{"formula": "TiCuGeSi", "sg": "P4/nmm, No. 129", "case": "neutral missing silicon atom (v_{Si}), 32-atom supercell", "xc": "HSEsol", "electronic DOS in a window of about ±0.4 eV centered on the Fermi energy [states/eV per atom]": 0.378}
{"formula": "SrTiPt2Al", "sg": "I-4m2, No. 119", "case": "neutral missing strontium atom (v_{Sr}), 25-atom supercell", "xc": "HSE06", "electronic DOS in a window of about ±0.4 eV centered on the Fermi energy [states/eV per atom]": 0.684}
{"formula": "Co3Cu5(11-20)", "sg": "R-3m, No. 166", "case": "3.7 Å thick layer", "xc": "r2SCAN", "work function [eV]": 4.38}
{"formula": "ordered GaP0.75Sb0.25(100)", "sg": "I-42m, No. 121", "case": "14.0 Å thick layer", "xc": "HSE06", "ionization energy [eV]": 4.77}
{"formula": "Zr4Ag", "sg": "I4/mmm, No. 139", "case": "cadmium on the silver site (Cd_{Ag}), 1 out of 5", "xc": "r²SCAN+SOC", "remark": "doubtful: it includes the strain energy of another functional's geometry", "ΔE_sub [eV]": -0.05}
{"formula": "La2Rh3AuSb4", "sg": "P-4m2, No. 115", "case": "neutral antisite gold on the antimony sublattice (Au_{Sb}) (site 3 of 3), 30-atom simulation cell, with respect to the elemental phases", "xc": "HSE06", "remark": "doubtful: it includes the strain energy of another functional's geometry", "formation energy E_f [eV]": 1.88}
{"formula": "Sc2Ir6B", "sg": "Fm-3m, No. 225", "xc": "PET-OMat-S (machine-learned potential)", "formation energy [eV/atom]": -0.75}
{"formula": "ZnBi2F12", "case": "neutral missing bismuth atom (v_{Bi}) in a sheet, 30-atom supercell", "xc": "LDA", "remark": "doubtful", "conduction band minimum below the vacuum level [eV]": 9.96}
{"formula": "Fe3Pt5", "sg": "C2/c", "case": "Co substituting for Fe (next to 4 Fe and 8 Pt), 1 in 12", "xc": "LDA", "electronic DOS in a window of about ±0.4 eV centered on the Fermi energy [states/eV per atom]": 0.898, "DOS spin polarization near E_F [%]": -41.75, "total spin moment m_s of the cell [Bohr magnetons]": 43.07, "maximum site-projected spin moment [Bohr magnetons]": 3.053}
{"formula": "Ba3Y4O9", "sg": "R3, No. 146", "case": "cerium on the yttrium site (Ce_{Y}) (site 3 of 4), 1 out of 8", "xc": "r2SCAN", "total spin moment m_s of the cell [Bohr magnetons]": 1, "maximum site-projected spin moment [Bohr magnetons]": 0.786}
{"formula": "Ag2Sn(100)", "sg": "I4/mmm, No. 139", "case": "9.1 Å thick layer", "xc": "r²SCAN+SOC", "remark": "doubtful: it includes the strain energy of another functional's geometry", "E_surf [J/m2]": 0.66}
{"formula": "Cu2ZrSSeTe", "sg": "C2/m, No. 12", "xc": "HSE06", "calculated min. direct gap [eV]": 1.138}
{"formula": "Ag4SnSb", "sg": "P4/mmm", "xc": "r2SCAN", "electronic DOS in a window of about ±0.2 eV centered on the Fermi energy [states/eV per atom]": 0.349}
{"formula": "La2AsSe(001)", "sg": "I41/amd, No. 141", "case": "12.1 Å thick layer", "xc": "r2SCAN", "E_surf [J/m2]": 0.63}
{"formula": "Hf2Zn2Ga", "sg": "Cmmm", "case": "(110) surface, 8.0 Å film", "xc": "HSE06", "calculated electronic band gap [eV]": 0.00}
{"formula": "VRh3(0001)", "sg": "P63/mmc, No. 194", "case": "12.8 Å thick layer", "xc": "HSE12", "electronic DOS in a window of about ±0.2 eV centered on the Fermi energy [states/eV per atom]": 0.582}
{"formula": "Au5Sn", "sg": "R32", "xc": "vdW-DF3-opt2", "formation energy [eV/atom]": -0.05, "measured": "formation enthalpy -34.8 kJ/mol (ζ′, hcp)"}
{"formula": "Cu4Zn2SiGeSe8", "sg": "Amm2, No. 38", "xc": "PET-OMAD-S+D3(BJ) (machine-learned potential)", "volume [Å³/atom]": 20.4}
{"formula": "Mn2AuC", "sg": "R-3m, No. 166", "xc": "HSE06", "calculated electronic band gap [eV]": 0.00}
{"formula": "Y2Ga4ScAlN8", "sg": "Amm2, No. 38", "xc": "N12", "threshold energy for strong absorption (10 per micrometer) [eV]": 3.241, "optical reflectivity at a wavelength of 589 nm [%]": 23.14, "real refractive index (589 nm)": 2.854, "k (589 nm)": 0.024, "real refractive index (193 nm)": 1.966, "k (193 nm)": 2.012}
{"formula": "HfZr2S6", "sg": "P-31m, No. 162", "case": "isolated sheet, 2-layer slab", "xc": "rev-vdW-DF2", "calculated electronic band gap [eV]": 1.05}
{"formula": "La3GeS2(001)", "sg": "Immm, No. 71", "case": "6.3 Å thick layer", "xc": "PET-OMat-S (machine-learned potential)", "E_surf [J/m2]": 0.78}
{"formula": "SrVSi2O7", "sg": "Cmcm", "case": "S substituting for O (site 4 of 4), 1 in 28", "xc": "WC", "remark": "doubtful: it includes the strain energy of another functional's geometry", "ΔE_sub [eV]": 3.95}
{"formula": "In5AlAs3PSb2", "sg": "Pm, No. 6", "xc": "r2SCAN", "energy of mixing ΔE_mix (reference states: In5AlP4Sb2 and In5AlAs4Sb2, both in space group Pm) [meV per atom]": 0.934}